Formula; Symmetry; Theory; Result
triclinic Be4K10O9; P-1; r2SCAN; "density of states effective mass for electrons 0.47 m0; CB effective density of states at room temperature 8.2e+18 cm⁻³; splitting between the lowest and second-lowest conduction bands 1.86 eV; hole effective mass mh* 21 m0; density of states effective mass of holes 12 m0; effective density of states in the valence band at room temperature 1.1e+21 cm⁻³"
trigonal Cl6MgNaSn; P-31c; r2SCAN+rVV10; "Mg–Cl nearest-neighbor distance 2.50 Å; Sn–Cl nearest-neighbor distance 2.62 Å; Na–Cl nearest-neighbor distance 2.80 Å"